{"formula": "Ta2Nb9", "sg": "C2/m", "xc": "DFT-r2SCAN", "shortest Nb–neighbor distance in the first coordination shell [Å]": 2.829, "distance from Nb to its farthest first-shell neighbor [Å]": 2.888}
{"formula": "Nb2MoTe6", "sg": "C2/m", "xc": "r2SCAN+D3(BJ)", "shortest Nb–neighbor distance in the first coordination shell [Å]": 2.648, "distance from Nb to its farthest first-shell neighbor [Å]": 3.233}
{"formula": "Ti3Nb2C4", "sg": "C2/m", "xc": "DFT-r2SCAN", "shortest Nb–neighbor distance in the first coordination shell [Å]": 2.126, "distance from Nb to its farthest first-shell neighbor [Å]": 2.237}